DFT results

We ran DFT-PBEsol on Mn2IrCo2PdAl2 in P-4m2, No. 115 and found that its lattice parameter a is 4.156 Å, its c-axis length is 5.836 Å, its crystallographic density Dx is 9.560 g/cc and its average nearest-neighbour interatomic distance is 2.532 Å.